Al3GaAs2Sb2 [P3m1, #156] was studied in DFT (LDA), where its volume per atom equals 25.3 Å3/atom.

Heusler InPd2Mg (at the lattice parameters of TiPd2In) was studied in DFT-r2SCAN, where its average nearest-neighbor distance ⟨dNN⟩ equals 2.772 Å and its average distance from the Mg site to its 8 nearest neighbors equals 2.772 Å.

Within DFT-PBEsol, Ba2CN2Br2 [C2/m] (-0.5% biaxial strain in the (001) plane) is found to have a volume per atom of 25.7 Å3/atom.

CuLaAg [P4/nmm, #129] was studied in DFT-PBEsol, where its ΔEf equals -0.11 eV atom⁻¹.

Ga2Ag2PtPd3 [I4mm, #107] was studied in AM05, where its density of states within about 0.4 eV of the Fermi energy equals 0.286 states/eV per atom.

NaCaMgInBr6 [R3] was studied in DFT-PBEsol, where its calculated minimum vertical band gap equals 3.059 eV.

CuGeBi [P3m1, #156] was studied in DFT-PBEsol, where its lowest zone-center optical phonon frequency (negative if imaginary) equals 85.76 cm-1.

Within DFT (LDA), HfTi5CN5 [P3m1, #156] is found to have a density of states within about 0.4 eV of the Fermi energy of 0.372 states/eV per atom.

Al2Ga3In2As7 [R3m, #160] was studied in DFT-PBEsol (remark: without LO-TO splitting), where its maximum zone-center phonon frequency (no LO-TO splitting) equals 366 cm-1.

tin(IV) sulfide (SnS2) [R-3m, #166] (uniaxial ε_[1-100] = +4.5%, ε⊥ = 0) was studied in r2SCAN+D3(BJ), where its average nearest-neighbor distance ⟨dNN⟩ equals 2.572 Å, its d_min(S–first shell) equals 2.572 Å and its largest S–ligand distance in the first coordination shell equals 2.639 Å.

Within DFT-HSE06, BaNi2P4 [Immm] is found to have a volume per atom of 17.4 Å3/atom.

In3AlAs2Sb2 [Cmm2] (+1% uniaxial strain along [010], other dimensions held) was studied in SevenNet-l3i5 (machine-learned potential), where its strain energy Es equals 0.683 meV atom⁻¹ and its σ_uniaxial (tensile > 0) equals 0.699 GPa.

Sr4OSe3 [P4/mmm, #123] was studied in GW (G0W0 from HSE06), where its calculated VBM–CBM gap equals 3.62 eV.

antiperovskite AlLa3N was studied in vdW-DF-cx, where its density of states within about 0.4 eV of the Fermi energy equals 0.582 states/eV per atom.

Mg2RaTeS2 [Immm, #71] was studied in DFT (LDA), where its hole effective mass (harmonic mean over directions) equals 0.413 m_e.

Within DFT-PBEsol, IrCuS2 [P2_1/m, #11] is found to have a shear modulus (VRH average) of 31.36 GPa, an E_Hill of 86.79 GPa, a Voigt-Reuss-Hill Poisson ratio ν_VRH of 0.384, an aggregate compressional wave velocity VP of 4.730 km/s, a polycrystalline transverse sound velocity of 2.055 km/s and a ΘD (elastic) of 264.3 K.